Calculated properties

Crystal, System, Method, Remark, Result
amorphous indium gallium zinc oxide with an atomic ratio of In:Ga:Zn = 5:1:3, "O atom (bonded to 2 In, 1 Ga and 1 Zn; 2.43 Å from the defect) at an O vacancy holding one H (charge +1; as H on metal; the missing O was bonded to 1 Ga and 2 Zn; nearest metals Ga at 1.8 Å, Zn at 2.0 Å, Zn at 2.3 Å, Zn at 2.9 Å and Zn at 3.2 Å)", LAK on r2SCAN geometries, such values missed their lab check; a learned potential made the glass, nuclear quadrupole coupling constant C_Q of ¹⁷O -2.72 MHz
IrH(PF3)4 on CO-precovered Ir(111) (5.6 CO/nm²), 1.61 nm² cell, rev-vdW-DF2, this method missed its lab check on clean surfaces; an adsorbed state may be short-lived, adsorption energy ΔE_ads (exothermic negative) -0.54 eV; change in adsorption energy relative to the clean surface (positive = weaker binding) 0.11 eV
hydroxylated m-ZrO2(-111) slab carrying 4.5 bridging OH per nm², "reaction O-H* + Ru(tmm)(CO)3 → O-Ru(CO)3(tmm·H)* (Ru(tmm)(CO)3 = tricarbonyl(trimethylenemethane)ruthenium) at a full inhibitor layer of acetylacetone (enol) (bound by Hacac + OH* → C5H7O2* + H2O; 3.0 per nm²), 1.33 nm² cell, gas at 10 Pa", transition-state theory on ωB97M-V//r2SCAN+rVV10, "not checked against measurements; from a constrained structure, not a true saddle; the final products' energy is unknown; with estimated vibrations", "log10 of the net rate per site in s⁻¹ at 150 °C, ignoring competing reactions -38.2; log10 of the net rate per site in s⁻¹ at 250 °C, ignoring competing reactions -31.0; log10 of the net rate per site in s⁻¹ at 350 °C, ignoring competing reactions -26.0"
"NH2/OH/NH-terminated amorphous Si2N2O (1.7, 3.4 and 3.4 groups/nm², respectively)", "SiH4 adsorbed, 1.18 nm² cell, gas at 10 Pa", transition-state theory on optB88-vdW//r2SCAN+rVV10, not checked against measurements; one patch of a glass that a learned potential made; the slab has a lower form, "log10 of the equilibrium fractional coverage by the intact molecule at 250 °C, ignoring reactions -7.5"